Simulation summary

adsorbed C atom on CO-precovered Ir(211), CO precoverage 9.1 × 10¹⁴ cm⁻², 1.09 nm² of surface per periodic cell / rev-vdW-DF2 (remark: this method missed its lab check on clean surfaces) / formation energy w.r.t. CH4(g) + H2(g) 1.73 eV / change in adsorption energy relative to the clean surface (positive = weaker binding) 0.46 eV